DFT results

| compound | space group | system | functional | remark | result |
|---|---|---|---|---|---|
| La1 O1 S1 | Cmce | at a temperature of 300 K | DFT (r2SCAN) | - | lattice thermal conductivity 5.9 W/(m K); isotopically pure lattice thermal conductivity 6.0 W/(m K); lattice thermal conductivity in 100 nm grains 4.0 W/(m K); lattice thermal diffusivity 3.2 mm²/s; isochoric heat capacity 1.86 MJ/(m³ K); heat capacity weighted anharmonic linewidth percent of frequency 2.0 |
| Ba1 O6 Pd1 Pt1 | P312 | at a temperature of 300 K | DFT (r2SCAN) | - | lattice thermal conductivity (a) 7.4 W/(m K); lattice thermal conductivity (b) 7.4 W/(m K); lattice thermal conductivity (c) 3.1 W/(m K) |
| K2 Se3 | Cmc21 | at a temperature of 300 K | r2SCAN+rVV10 | - | lattice thermal conductivity 0.80 W/(m K); isotopically pure lattice thermal conductivity 0.80 W/(m K); lattice thermal conductivity in 100 nm grains 0.66 W/(m K); lattice thermal diffusivity 0.60 mm²/s; isochoric heat capacity 1.34 MJ/(m³ K); heat capacity weighted anharmonic linewidth percent of frequency 3.8 |
| Ca2Sn3O8 | C2/m | at 600 K | DFT (r2SCAN) | - | lattice thermal conductivity 5.0 W/(m K); isotopically pure lattice thermal conductivity 5.1 W/(m K); lattice thermal conductivity in 100 nm grains 3.6 W/(m K); lattice thermal diffusivity 1.8 mm²/s; isochoric heat capacity 2.78 MJ/(m³ K); heat capacity weighted anharmonic linewidth percent of frequency 2.9 |
| Ca2 Sn1 | Pnma | at a temperature of 300 K | DFT (r2SCAN) | - | lattice thermal conductivity (a) 1.3 W/(m K); lattice thermal conductivity (b) 1.6 W/(m K); lattice thermal conductivity (c) 1.4 W/(m K) |
| F1 Ir1 Se2 | R3m | at a temperature of 300 K | r2SCAN+rVV10 | - | lattice thermal conductivity (a) 14 W/(m K); lattice thermal conductivity (b) 14 W/(m K); lattice thermal conductivity (c) 0.89 W/(m K) |
| Ir1 Mg2 O8 Rh1 | Cmmm | at a temperature of 300 K | DFT (r2SCAN) | - | lattice thermal conductivity 25 W/(m K); isotopically pure lattice thermal conductivity 25 W/(m K); lattice thermal conductivity in 100 nm grains 15 W/(m K); lattice thermal diffusivity 8.9 mm²/s; isochoric heat capacity 2.80 MJ/(m³ K); heat capacity weighted anharmonic linewidth percent of frequency 1.1 |
| B4 Mn3 | Immm | at a temperature of 600 K | DFT (r2SCAN) | metallic, and in good metals electrons carry most of the heat; by PBEsol, their part is 22 W/(m K) at 300 K; the lattice part leaves out scattering by electrons, so may be too high | lattice thermal conductivity (a) 29 W/(m K); lattice thermal conductivity (b) 23 W/(m K); lattice thermal conductivity (c) 20 W/(m K) |